First-principles data

At the SCAN level, Y2WMoSi2C (Cm) (-1% uniaxial strain along [001]) shows a D(E) averaged from about 0.2 eV below to about 0.2 eV above EF of 0.242 states/eV per atom.
At the MACE-MPA-0 (machine-learned potential) level, tetragonal AlAgMg2Te4 (No. 121) shows a Voigt–Reuss–Hill shear modulus of 12.51 GPa, an E_VRH of 33.73 GPa, an elastic stiffness constant C11 of 47.04 GPa, an elastic stiffness constant C12 of 29.86 GPa, an elastic stiffness constant C13 of 32.91 GPa and an elastic stiffness constant C33 of 47.03 GPa.
At the PBEsol level, orthorhombic Zr3CdO (No. 63) (remark: without LO-TO splitting) shows a top zone-centre optical mode of 469 cm^-1.
According to optPBE-vdW, orthorhombic PdGeS (No. 29) (under biaxial strain of +1.5% in the (010) plane, other dimensions fixed) has a spectral reflectance at 589 nm of 56.89 %, a refractive index at 589 nm of 4.126, a k (589 nm) of 3.465, a refractive index at 193 nm of 1.456 and a k (193 nm) of 1.453.
At the HSEsol+SOC level, La2Cu3Al4Ge (P-4m2) shows a theoretical E_gap of 0.00 eV.
According to HSE06+D3, trigonal PbCa2Br6 (No. 162) has a theoretical E_gap of 4.62 eV.
According to PBEsol, monoclinic KH3NBr (No. 4) has a formation enthalpy of -0.86 eV atom⁻¹.
At the r2SCAN level, Nb7C2N5 (Immm) (-2% biaxial strain in the (010) plane) shows a volume per atom of 10.6 Å³/atom.
According to MACE-MPA-0 (machine-learned potential), 27H-silicon carbide (under uniaxial strain of -0.5% in the [11-20] direction) has a strain energy Es of 0.336 meV per atom and a stress along the uniaxial loading direction (positive for tension) of -2.041 GPa.
According to r2SCAN, orthorhombic AlGaZn2La (No. 44) has a unit cell dimension a of 4.244 Å, a b lattice parameter of 4.260 Å, a c of 10.85 Å, a D_calc of 6.206 g/cc, a mean distance to the closest neighbouring atom of 2.667 Å and a minimum first-shell distance around Ga of 2.493 Å.
At the SevenNet-0 (machine-learned potential) level, PrSeCl (P4/nmm) shows a volume per atom of 25.0 Å³/atom.
At the r2SCAN level, monoclinic Al4GaBP6 (No. 8) (under uniaxial strain of +1% in the [010] direction) shows a volume per atom of 19.0 Å³/atom.
At the TM level, trigonal Eu2GeN2O2 (No. 164) shows a D(E) averaged from about 0.2 eV below to about 0.2 eV above EF of 1.148 states/eV per atom, a spin polarisation in the vicinity of the Fermi level of 100 % and a highest spin moment of any atom of 5.931 Bohr magnetons.
According to r2SCAN, monoclinic Y6C2N (No. 12) (+3% biaxial strain parallel to (010)) has a volume per atom of 23.4 Å³/atom.
At the WC level, La2CuO4 (Cmce) shows a D(E) averaged from about 0.4 eV below to about 0.4 eV above EF of 0.166 states/eV per atom.
At the PBEsol level, rhombohedral RhZnH6 (No. 148) shows a volume per atom of 7.1 Å³/atom.